Task: estimate the r²SCAN0+SOC result for a substitutional Br impurity at the I site (next to 1 In, 3 K and 2 Na) in monoclinic K2NaInI4 (P2/m) (Br doping level: 4.17%).
Answer: computed largest Eg near the Fermi energy 4.287 eV and computed electronic gap between occupied and empty levels 4.287 eV

Q: What does rMS-RPBEl give for neutral antisite C on the Si sublattice (site 3 of 7) in orthorhombic Si13C (Imm2) (cell size N_atoms = 28)?
A: The computed largest Eg near the Fermi energy is 0.240 eV and the computed electronic gap between occupied and empty levels is 0.240 eV.

Q: What does M08-HX give for a substitutional Se impurity at the O site (site 1 of 2) in rhombohedral BaRh4O8 (R-3m) (site fraction 1/16)?
A: The computed largest Eg near the Fermi energy is 2.590 eV and the computed electronic gap between occupied and empty levels is 2.389 eV.

Q: What does vdW-DF2 give for a substitutional Sb impurity at the Mg site (site 1 of 3) in rhombohedral Mg3MoO6 (R3) (site fraction 1/21)?
A: The computed largest Eg near the Fermi energy is 2.313 eV and the computed electronic gap between occupied and empty levels is 0.000 eV.